formula  system  method  remark  min E$_{seg}$ vs. substitutional solute in bulk MoSi$_2$ (E$_{seg}$ < 0: segregation favored) [eV]
MoSi$_2$ (C11b), (112)[1$\bar{1}$0] symmetric tilt GB, Mg on Si site  solute concentration at the boundary of 1 atom/0.82 nm²  GGA-PBEsol  not checked against measurements; the solute relaxes over 1 Å off that site  -0.63